First-principles data

harmonic transition-state theory on RPBE//rev-vdW-DF2 predicts that BH2OC(CH3)(CHC(CH3)(O))* → acac* + BH2* on Mo(321) (acac: acetylacetonate) (remark: a lower, chelated state may have been missed) has a log10 of the forward rate constant in s⁻¹ (200 °C) of 7.7, a log10 of the forward rate constant in s⁻¹ (300 °C) of 8.7 and a log10 of the forward rate constant in s⁻¹ (400 °C) of 9.3. harmonic transition-state theory on r²SCAN+rVV10//rev-vdW-DF2 gives the reaction chd* → cyclo[CH2CHCHCHCHCH]* + H* on Ir(111) precovered with 2.5 Me-amd per nm² (1.61 nm² cell, Me-amd: N,N'-dimethylacetamidinate, chd: 1,3-cyclohexadiene) (remark: the same calculation in rev-vdW-DF2 missed its lab check on clean surfaces' barriers; may be too fast, as any rise to the separated fragments isn't counted) a log10 of the forward rate constant in s⁻¹ (200 °C) of 6.7, a log10 of the forward rate constant in s⁻¹ (300 °C) of 7.8 and a log10 of the forward rate constant in s⁻¹ (400 °C) of 8.6.